Computed values

orthorhombic In2ZnPdIr2Ti2Hf (Amm2, no. 38) | WC (remark: doubtful: it includes the strain energy of another functional's geometry) | ΔH_mix relative to Ti3Ir2PdZnIn2 (Amm2) and Hf3Ir2PdZnIn2 (Amm2): 11.16 meV per atom
Rh4CoAl5 (P4/mmm), (101) surface, 11.6 Å film | MS-PBEl | work function: 3.76 eV
BaScAuSe3 (P21/m), (010) surface, 8.1 Å film | PET-MAD-S 1.6 (machine-learned potential) | surface formation energy: 0.53 J/m²
ScInSe2 (R3m), P substituting for Se (site 2 of 2), 1 in 14 | PBEsol | calculated energy gap between occupied and unoccupied states: 0.000 eV